First-principles data

Q: What does MACE-MPA-0 (machine-learned potential) give for trigonal Pb3HfZrTiO9 (P3m1, no. 156)?
A: The formation energy is -2.6 eV/atom.